r2SCAN on r2SCAN+rVV10 geometries predicts that a B atom (in BCl2; bonded to 2 Cl, and to N of the surface) of reacted BCl3 (split into BCl2 (on N) and Cl (on Ga)) on pristine GaN(10-10) (adsorbed at a surface density of 1.01 × 10¹⁴ per cm²) (remark: other products may be lower) has a B Bader charge (ground state) of 2.11 e.

DFT-r2SCAN predicts that B_i diffusion in TiN [Fm-3m] (at the top of the highest barrier on the 3D diffusion pathway, 2 N neighboring B) has a Bader charge on B of 1.50 e and a boron atomic volume V from Bader partitioning of 3.1 Å3.